Computed values

At the r2SCAN level, Ti replacing Al at the coincidence interface between Al$_{3}$Sc(111) and Ru(0001) (interface of 3:13 surface cells, lattices rotated 16.1° relative to each other, Ru strain components 2.7% and 2.7%, one Al atom per 0.87 nm² replaced by the solute at 1.1 Å from the interface) (remark: not checked against measurements; an idealized interface, with no sites tried inside the Ru) shows an E$_{seg}$ vs. substitutional solute in bulk Al$_{3}$Sc (E$_{seg}$ < 0: segregation favored) of -0.42 eV. At the r2SCAN level, Cl substituting for Sc at the metastable form of the coincidence interface of Al3Sc(111) with N-terminated wurtzite AlN(000-1) (one solute atom per 1.16 nm², matched at 4:13 surface cells, rotated by 13.9°, AlN strained by 3.2% and 3.2%) (remark: not checked against measurements; an idealized interface, with no sites tried inside the AlN; the clean interface may be only metastable; the solute relaxes over 1 Å off that site) shows an impurity segregation energy at the most favourable site with respect to a substitutional lattice site in bulk Al$_{3}$Sc (negative = exothermic) of -3.82 eV. At the r2SCAN level, substitutional Ti_Sc at the coincidence boundary between Al$_{3}$Sc (111) and Si-terminated 3C-SiC (111) (on the most strongly compressed Sc site, 1.16 nm²/solute, 4:13 matched surface cells, rotated 13.9°, SiC strained by 4.1%/4.1%) (remark: not checked against measurements; an idealized interface, with no sites tried inside the SiC) shows an E$_{seg}$ vs. substitutional solute in bulk Al$_{3}$Sc (E$_{seg}$ < 0: segregation favored) of -0.80 eV.